Calculated properties

[DFT-LDA] Pt3SSe3Te2 (space group P3m1), neutral Pt vacancy (next to 6 Se), 36-atom cell, from the pure elements (remark: doubtful: it includes the strain energy of another functional's geometry): energy of formation = 2.80 eV
[DFT (PBEsol)] MgTaNbO₆ (space group P4̄2₁m), neutral magnesium-on-tantalum antisite (Mg_Ta), 36-atom supercell (remark: doubtful: the moment doesn't fit the electron count, so bands are partly filled on this k-mesh): calculated largest energy gap near the Fermi level = 2.660 eV, calculated energy gap between occupied and unoccupied states = 0.000 eV
[DFT (PBEsol)] Y₂AsPO₈ (space group I4̄m2): formation energy from the elements = -2.81 eV atom⁻¹
[DFT-LDA] WSO₆ (space group R3̄): isotropic aggregate VS = 4.708 km s⁻¹, θD^el = 721.1 K
[PBE+D3(BJ)] NbCoTe₂ (space group P2₁/c), two-dimensional (2D) nanosheet, 2 ML: cleavage energy Ecl = 0.68 J/m²
[PET-MAD-S 1.6 (machine-learned potential)] (111) LuGa₃ surface (space group Pm3̄m), 4.8-Å-thick slab: surface formation energy = 1.08 J/m²
[DFT (PBE)] (001) orthorhombic zinc monoarsenide surface, 3.8-Å-thick slab: average nearest-neighbour interatomic distance = 2.387 Å, extent of the slab's atomic coordinates along the surface normal = 1.973 Å, shortest interatomic distance d_min = 2.387 Å
[DFT (PBE)] (0001) Ni₂Ga₃ surface (space group P3̄m1), 4.9-Å-thick slab: surface formation energy = 1.25 J/m²
[DFT (PBE)] delta-titanium hydride, neutral interstitial nitrogen atom (Nᵢ), 48-atom simulation cell, H-rich chemical potentials (remark: doubtful: it includes the strain energy of another functional's geometry): energy of formation = 0.53 eV
[GW (G₀W₀@PBE)] cubic cesium lead bromide: calculated VBM–CBM gap = 2.72 eV
[DFT (PBE)] HfSiO₄ (hafnium silicate) (space group P2₁/c), (001)-oriented surface, 10.0-Å-thick slab: ionisation energy = 5.85 eV
[DFT (PBEsol)] BaIn₂Al₂ (space group Imm2): electronic DOS in a window of about ±0.2 eV centered on the Fermi energy = 0.269 states/eV per atom